First-principles data

| crystal | symmetry | case | functional | remark | result |
|---|---|---|---|---|---|
| CaSnO3 | R-3 | - | SCAN+rVV10 | - | computed smallest direct gap 4.058 eV |
| Zn2AuMn(100) surface | I-4m2, no. 119 | t_film = 8.0 Å | HSE06 | doubtful: it includes the strain energy of another functional's geometry | surface energy 1.1 J/m² |
| BeCdSe2 | Pna21 | (100) surface, 13.5 Å film | HSE06 | - | ionization potential 6.4 eV |
| Pb4CdSTe4 | R-3m | (11-20) surface, 4.4 Å film | HSE06 | - | electron affinity 3.4 eV |